{"formula": "tetragonal BaTiO3", "sg": "P4mm", "case": "Bi on Ba's site, in the growth that favours it most, with chemical potentials relative to the elements of 0 eV for Bi and -4.69 eV for Ba", "xc": "r2SCAN with HSE06 band edges", "remark": "the perfect host is probably unstable at 0 K; not checked against measurements", "charge-state +1 formation energy (EF at the VB maximum) [eV]": -2.50, "ΔHf (EF = E_VBM + Eg/2) [eV]": -0.85}
{"formula": "MgZn3Se4", "sg": "P-43m", "case": "Au on Zn's site, an ordered alloy, in the growth that favours it most, with chemical potentials relative to the elements of 0 eV for Au and -1.44 eV for Zn", "xc": "r2SCAN with HSE06 band edges + a polaron self-interaction correction", "remark": "not checked against measurements", "charge-state 0 formation energy (EF at the VB maximum) [eV]": 1.13}
{"formula": "tetragonal ordered Ga₀.₅Al₀.₅Sb", "sg": "P4̄m2, #115", "case": "lead substituting for aluminum, atomically ordered alloy, growth limit most favourable to defect formation, lead and aluminum chemical potentials of -0.07 and -0.48 eV, respectively, measured from the elements", "xc": "r2SCAN+rVV10 with HSE06 band edges", "remark": "not checked against measurements", "charge-state +1 formation energy (EF at the VB maximum) [eV]": 0.23, "charge-state 0 formation energy (EF at the VB maximum) [eV]": 1.18, "charge-state -1 formation energy (EF at the VB maximum) [eV]": 2.46, "ΔHf (EF = E_VBM + Eg/2) [eV]": 0.77}
{"formula": "A-La₂O₃", "case": "palladium at an interstitial site, each chemical potential set to the energy per atom of the pure element", "xc": "HSE06", "remark": "a lower state may be missing; a hybrid suits this metal reservoir poorly; not checked against measurements", "charge-state -2 formation energy (EF at the VB maximum) [eV]": 11.52}
{"formula": "monoclinic HfO₂", "sg": "P2₁/c, #14", "case": "arsenic substituting for oxygen, 4e site, 3×Hf + 1×O coordination, d_avg = 2.19 Å, optimal growth limit for incorporation, with μ_As − μ_As(elemental) = -0.22 eV and μ_O − μ_O(elemental) = -4.67 eV", "xc": "r2SCAN with HSE06 band edges", "remark": "an unsure finite-size correction; not checked against measurements", "charge-state +7 formation energy (EF at the VB maximum) [eV]": -9.23, "charge-state +6 formation energy (EF at the VB maximum) [eV]": -7.77}
{"formula": "ordered Hf₀.₅Zr₀.₅O₂", "sg": "P1̄, #2", "case": "cadmium substituting for zirconium, atomically ordered alloy, growth limit most favourable to defect formation, cadmium and zirconium chemical potentials of -1.42 and -9.04 eV, respectively, measured from the elements", "xc": "r2SCAN with HSE06 band edges + a polaron self-interaction correction", "remark": "not checked against measurements", "charge-state -1 formation energy (EF at the VB maximum) [eV]": 4.67}
{"formula": "tetragonal ZrSiO₄", "sg": "I4₁/amd, #141", "case": "nitrogen substituting for oxygen, each chemical potential set to the energy per atom of the pure element", "xc": "HSE06", "remark": "an unsure finite-size correction; not checked against measurements", "charge-state +5 formation energy (EF at the VB maximum) [eV]": -1.53}
{"formula": "monoclinic As₂Se₃", "sg": "P2₁/c, #14", "case": "chromium at an interstitial site, best-case growth conditions for incorporation, μ_Cr = -1.8 eV with the elemental standard state as zero", "xc": "r2SCAN+rVV10 with HSE06 band edges", "remark": "a lower state may be missing; not converged with the cell's size; not checked against measurements", "charge-state 0 formation energy (EF at the VB maximum) [eV]": 2.52}